{"compound": "rhombohedral Ti₂Te₃", "space_group": "R3̄", "method": "r²SCAN+rVV10", "elastic constant (C11) [GPa]": 97.2, "elastic constant (C12) [GPa]": 25.0, "elastic constant (C13) [GPa]": 33.4, "elastic constant (C33) [GPa]": 92.4, "elastic constant (C44) [GPa]": 55.0, "elastic constant (C14) [GPa]": 1.3}
{"compound": "monoclinic LaMg₉Pd₃", "space_group": "C2/m", "method": "r2SCAN meta-GGA", "elastic constant (C46) [GPa]": -0.2}